First-principles data

MgNi<sub>5</sub>Te<sub>6</sub> (P-31m, #162)
functional: PBEsol
remark: doubtful: the cell and its end members may not have kept one structure
ΔE<sub>mix</sub> vs. P63/mmc MgTe and P63/mmc NiTe: 106.1 meV per atom

Sr<sub>4</sub>Ag (I4/m, #87), (001) surface, 8.1 Å film
functional: HSE03
work function Φ: 2.6 eV